{"formula": "GaLiS2", "sg": "P-3m1", "case": "P incorporated on the S sublattice (PS), 1 in 18", "xc": "DFT (PBEsol)", "lattice parameter a [Å]": 3.507, "lattice parameter c [Å]": 6.074, "mean dopant–neighbour distance over the 6 closest atoms [Å]": 2.536, "atomic volume change ΔΩ/Ω0 [%]": 0.386}